First-principles data

[LDA] Ti2ZnN MAX phase, Bi_Ti, 25% Bi doping: N(E) within ~0.4 eV of E_F = 0.482 states/eV per atom
[PBEsol] monoclinic Ba4PtP in C2/c, monoclinic: N(E) within ~0.4 eV of E_F = 0.865 states/eV per atom, arithmetic mean of the Voigt and Reuss shear moduli = 8.17 GPa, modulus of elasticity (Hill average) = 20.68 GPa, Poisson's ratio ν_H in the Hill approximation = 0.266, polycrystalline longitudinal elastic wave velocity v_l = 2.307 km s⁻¹, aggregate shear-wave velocity V_S = 1.302 km s⁻¹
[HSE06] CaNb6Sn6 in P6/mmm: N(E) within ~0.4 eV of E_F = 0.354 states/eV per atom
[vdW-DF-cx] tetragonal AgCu2Ga2 in P4/mbm, tetragonal, Pt_Cu, site fraction 1/12: N(E) within ~0.4 eV of E_F = 0.221 states/eV per atom
[HSE06] rhombohedral Ta2NbMoC3 in R3m, rhombohedral, Zr_Ta (3-fold site), site fraction 1/8: N(E) within ~0.4 eV of E_F = 0.320 states/eV per atom
[PBEsol] CsCl-type ruthenium monosilicide in Pm-3m, cubic: N(E) within ~0.4 eV of E_F = 0.149 states/eV per atom
[PBEsol] monoclinic WMo2Al8 in C2/m, monoclinic, Ga_Al (next to 8 Al, 3 Mo and 1 W), site fraction 1/24: N(E) within ~0.4 eV of E_F = 0.203 states/eV per atom
[LAK] tau-manganese aluminum: N(E) within ~0.4 eV of E_F = 0.570 states/eV per atom, spin polarization near E_F = -48.30 %, largest on-site spin moment = 3.567 μB [experimental value: MnAl (τ, P4/mmm): ordered moment 1.94 μB (for Mn)]
[r2SCAN] trigonal Zr5Te6 in P-3m1, trigonal, Nb_Zr (site 1 of 4), site fraction 1/15: N(E) within ~0.4 eV of E_F = 0.599 states/eV per atom
[MS-B86bl] hexagonal Zr6FeAl2 in P-62m, hexagonal, V_Al (q = 0), 27-atom supercell: N(E) within ~0.4 eV of E_F = 1.121 states/eV per atom
[r2SCAN] cubic YRuGa3 in Pm-3m, cubic, Zn_Ga (10-fold site), site fraction 1/18: N(E) within ~0.4 eV of E_F = 0.414 states/eV per atom
[HSE06] orthorhombic TiVCSi in Pmm2, orthorhombic, C_i (q = 0), 32-atom supercell (remark: doubtful: the average over energy may be far from the value at the Fermi level itself, and can even change the other way): N(E) within ~0.4 eV of E_F = 0.395 states/eV per atom